formula  symmetry  method  result
Sr2Mg3Se5  P2/m  r2SCAN  optical dielectric constant calculated with r2SCAN 4.48
ordered Sn0.5Si0.5O2  Cmcm  PBEsol  ρ 4.94 g/cm^3; formation energy ΔE_cp relative to the most competing phases 114 meV atom⁻¹